* Cd5ZnS3Se3 (P3m1): revPBE m$_e$* 0.10 m0
* monoclinic Sc$_2$YLuO$_6$ (Pm): r2SCAN m$_e$* 0.91 m0